InGaZnO4 (amorphous, 6.9 surface OH per nm²), N atom (in C6H19N3OTa; bonded to 2 C and Ta, and to Ga of the surface) of the adsorbed product of the step O-Ta(NMe2)4* + H2O → O-Ta(NMe2)3(OH)* + HNMe2 (earlier: Ta(NMe2)5 binds at O-H and loses NMe2 as HNMe2), coverage 0.86 per nm²; PBEsol ΔSCF on r²SCAN+rVV10 geometries (remark: not checked against measurements; one small patch, and a learned potential made the glass; the surface is metastable, as it has a lower form; the product may have lower forms); nitrogen 1s core-level binding-energy shift relative to N bonded to 2 C and Ta in gaseous Ta[N(CH3)2]5, mean of 5 atoms of this kind 0.25 eV
4H-SiC, complex of Si-site Be and Si-site B, 4H polytype, charge 0, spin 1/2, on the hexagonal site of Si and the hexagonal site of Si, about C1 symmetry, nucleus: C with 4 Si at 1.89 to 1.93 Å, 3.06 Å from the atom with the most spin; r²SCAN on HSE06 geometries (remark: the cell is far too small for this state; in a test radical the isotropic part was over 25% off the all-electron value); ¹³C Fermi contact term a 4.82 MHz; axial component b of the carbon-13 hyperfine tensor (A∥ = a + 2b) 3.12 MHz
bare WC(0001), ending in W, ordered monolayer of the thiol C8H18S (R-SH → RS* + ½ H2, R = octyl); optB88-vdW on rev-vdW-DF2 geometries (remark: not checked against measurements; a small difference, which magnifies errors); incremental reaction energy per added molecule (3.90 → 4.55 nm⁻², negative if exothermic) -2.9 eV; incremental reaction energy per added molecule (4.55 → 5.47 nm⁻², negative if exothermic) -1.6 eV
aqueous MoO2(OH)-OMoO2OH + H2SO4 reaction (Mo–O cleavage, MoO3 cluster model), 3 further explicit waters, etchant at 1 mol/L, its parts already together, a path on which the metal first binds the new group; ωB97M-V/SMD//B3LYP-D4 (remark: this method missed its lab check; the metal has fewer neighbors than in many solids, so may react far more easily than its film; the metal may hold too few waters; ωB97M-V's barriers on metals are below measured ones; forms with a further bridge, which can be much lower, were left out); activation free energy at 25 °C (largest rise from the reactants or any earlier minimum) 39.6 kJ mol⁻¹; log10 of the reaction rate per bond in 1/s from the Eyring equation at 25 °C with the preassociated etchant complex at 1 M 5.8